crystal & space group & system & functional & volume per atom [Å³/atom] \\
\hline
InGaP$_{2}$ & #156 & biaxially strained by +1.5% in the (0001) plane & GFN1-xTB (tight binding) & 25 \\
Cd$_{4}$HgSe$_{2}$Te$_{3}$ & #160 & external pressure of 1 GPa & GAM & 35 \\
V$_{4}$Co$_{5}$Bi$_{5}$ & #82 & - & PBEsol & 18 \\
Mg$_{2}$SnHgSe$_{4}$ & #12 & - & r²SCAN & 23 \\